- monoclinic hafnium zirconium oxide HfZrO4 (space group Pc, monoclinic), diffusion of interstitial S, ordered ferroelectric, charge state -2: DFT-HSE06 (remark: In r2SCAN a form with the displaced host atom further from the guest, or the host further rearranged, lies up to 0.2 eV below the lowest compact form) migration barrier (within the (0 1 0) plane) 1.27 eV
- LiTaO3 (space group R3c), Cl migration by the interstitial mechanism, rhombohedral, charge +1: DFT-r2SCAN migration barrier (in all three dimensions) 0.92 eV
- tin oxide SnO2, diffusion of interstitial Cu, rutile, charge state +2, unpaired electrons: 1: DFT-HSE06 (remark: this method missed its lab check) migration barrier (along [0 0 1]) 0.29 eV
- cubic Ir (space group Fm-3m, cubic), vacancy-mediated Ta diffusion on the Ir sublattice, fcc: DFT-r2SCAN migration barrier (in all three dimensions) 2.62 eV, top of the highest hop in which the guest moves 2.39 eV, activation energy of diffusion 4.33 eV, vacancy formation energy 1.58 eV, solute-vacancy binding energy (positive if they attract) -0.13 eV
- TiSi2 (space group Fddd), He migration by the interstitial mechanism, C54: DFT-r2SCAN migration barrier (in all three dimensions) 0.27 eV
- indium oxide In2O3, diffusion of interstitial Si, bixbyite, charge state +4: DFT-HSE06 (remark: this method missed its lab check) migration barrier (in all three dimensions) 2.54 eV
- gallium antimonide GaSb, diffusion of interstitial S, zinc-blende, charge state 0: DFT-HSE06 (remark: The final single points moved r2SCAN's barrier by -0.23 eV, so it depends on the k-points, or on which electronic state a run finds) migration barrier (in all three dimensions) 0.85 eV
- monoclinic La2O(CN2)2 (space group C2/c, monoclinic), O vacancy (V(O)) diffusion, ion charge: -2, path: the easiest: r2SCAN on a learned potential's paths migration barrier 1.43 eV
- aluminum oxide Al2O3, diffusion of interstitial Mn, corundum, charge state +1: RPA+ on HSE06's orbitals (remark: At the highest saddle the closed shell isn't the lowest electronic state; If the spin changes on the way, to 4 unpaired electrons, the barrier in r2SCAN could be as low as 2.69 eV; If the spin changes on the way, to 4 unpaired electrons, the barrier in HSE06 could be as low as 2.47 eV; If the spin changes on the way, to 2 unpaired electrons, the barrier in r2SCAN in the smaller cell could be as low as 3.43 eV; this method missed its lab check) migration barrier (within the (0 0 1) plane) 4.47 eV
- magnesium oxide MgO, diffusion of interstitial S, rock-salt, charge state 0: RPA+ on r2SCAN's orbitals (remark: this method missed its lab check) migration barrier (in all three dimensions) 1.21 eV
- zinc sulfide ZnS, diffusion of interstitial Ta, zinc-blende, charge state +4, unpaired electrons: 1: CCSD(T) embedded in RPA+ (remark: In r2SCAN a form with the displaced host atom further from the guest, or the host further rearranged, lies up to 0.2 eV below the lowest compact form; r2SCAN's value in the smaller cell, where this and the later corrections are taken, differs from the larger cell's by 0.21 eV; this method missed its lab check) migration barrier (in all three dimensions) 1.04 eV
- Ba2CrNbS6 (space group C2/m), Ba migration by the vacancy mechanism, charge: 2, path: the easiest: HSE06 on a learned potential's paths migration barrier 1.39 eV
- LaAlO3 (space group R-3c), Br migration by the interstitial mechanism, rhombohedral, charge -1: DFT-r2SCAN migration barrier (in all three dimensions) 1.41 eV
- SiC, diffusion of interstitial Mn, 3C, charge state +2, unpaired electrons: 5: RPA+ on r2SCAN's orbitals (remark: this method missed its lab check) migration barrier (in all three dimensions) 2.66 eV
- ZrO2, K migration by the interstitial mechanism, monoclinic, charge +1: DFT-HSE06 (remark: this method missed its lab check) migration barrier (along [0 1 0]) 1.99 eV
- Si2N2O, diffusion of interstitial Ti, orthorhombic, charge state +2, unpaired electrons: 2: DFT-r2SCAN (remark: this method missed its lab check) migration barrier (along [0 0 1]) 0.90 eV
- cubic BN (space group F-43m, cubic), diffusion of interstitial Si, zinc-blende, charge state 0: DFT-r2SCAN (remark: At the highest saddle the closed shell isn't the lowest electronic state) migration barrier (in all three dimensions) 5.80 eV
- lanthanum oxide La2O3, diffusion of interstitial C, hexagonal, charge state +4: RPA+ on r2SCAN's orbitals (remark: The lowest form's or the saddle's largest moves, in the smaller cell and then in HSE06, add up to over 0.8 Å, so HSE06's value is less sure; this method missed its lab check) migration barrier (within the (0 0 1) plane) 1.49 eV
- monoclinic hafnium oxide HfO2 (space group P21/c, monoclinic), vacancy-mediated Ta diffusion on the Hf sublattice, monoclinic, charge state -3: DFT-HSE06 migration barrier (along [0 0 1]) 3.50 eV, top of the highest hop in which the guest moves 3.50 eV
- cubic cadmium zinc selenide CdZn7Se8 (space group F-43m, cubic), diffusion of interstitial Se, path: the easiest: r2SCAN on a learned potential's paths migration barrier 0.04 eV
- cubic yttrium aluminum oxide Y3Al5O12 (space group Ia-3d, cubic), diffusion of interstitial Sn, garnet, charge state +4: DFT-r2SCAN (remark: r2SCAN's barrier changed by -0.30 eV from the smaller supercell to the larger, so it may not be converged in the cell's size; In r2SCAN a form with the displaced host atom further from the guest, or the host further rearranged, lies up to 0.2 eV below the lowest compact form) migration barrier (in all three dimensions) 1.94 eV
- cubic scandium oxide Sc2O3 (space group Ia-3, cubic), diffusion of interstitial Ta, bixbyite, charge state +5: DFT-r2SCAN (remark: r2SCAN's barrier changed by -0.33 eV from the smaller supercell to the larger, so it may not be converged in the cell's size) migration barrier (in all three dimensions) 3.22 eV
- cubic zinc telluride ZnTe (space group F-43m, cubic), vacancy-mediated P diffusion on the Te sublattice, zinc-blende, charge state +1: DFT-r2SCAN migration barrier (in all three dimensions) 2.53 eV, top of the highest hop in which the guest moves 2.53 eV
- trigonal SiO2 (space group P3221, trigonal), diffusion of interstitial As, α-quartz, charge state -1: DFT-r2SCAN migration barrier (along [0 0 1]) 0.84 eV, upper bound on the migration barrier (in all three dimensions) 1.23 eV
- C (space group Fd-3m), Be migration by the interstitial mechanism, diamond-cubic, charge +2: DFT-HSE06 migration barrier (in all three dimensions) 1.41 eV
- GeO2 (space group P42/mnm), Cl migration by the vacancy mechanism, rutile, on O's site, paired with a vacancy of O, charge +1: DFT-HSE06 migration barrier (in all three dimensions) 4.58 eV, top of the highest hop in which the guest moves 3.21 eV
- orthorhombic nickel silicide NiSi (space group Pnma, orthorhombic), vacancy-mediated vanadium diffusion on the Ni sublattice, orthorhombic: DFT-r2SCAN (remark: The search reached its limit of time before it had tried every likely hop, so a lower path is likelier than usual) migration barrier (along [0 1 0]) 2.21 eV, top of the highest hop in which the guest moves 1.51 eV, upper bound on the migration barrier (in all three dimensions) 2.58 eV
- cubic Mo (space group Im-3m, cubic), vacancy-mediated Si diffusion on the Mo sublattice, bcc: DFT-r2SCAN migration barrier (in all three dimensions) 1.46 eV, top of the highest hop in which the guest moves 0.56 eV, activation energy of diffusion 4.29 eV, vacancy formation energy 3.07 eV, solute-vacancy binding energy (positive if they attract) 0.23 eV; vs experiment: Mo (phase not stated): activation energy of diffusion = 3.3824 eV (for Si, 1623 K, diffusion of Si into the metal; T is the average temperature)
- ilmenite-type ZnTiO3 (space group R-3, rhombohedral), Zn vacancy (V(Zn)) diffusion, ion charge: 2, path: the easiest: HSE06 on a learned potential's paths migration barrier 0.69 eV
- SrTiO3 (space group I4/mcm), Cl migration by the interstitial mechanism, tetragonal, charge +1: DFT-HSE06 migration barrier (in all three dimensions) 1.65 eV
- gallium nitride GaN, diffusion of interstitial B, wurtzite, charge state +1: RPA+ on HSE06's orbitals (remark: this method missed its lab check) migration barrier (within the (0 0 1) plane) 1.44 eV
- CaF2 (space group Fm-3m), Ni migration by the interstitial mechanism, fluorite-type, charge 0: DFT-HSE06 migration barrier (in all three dimensions) 0.66 eV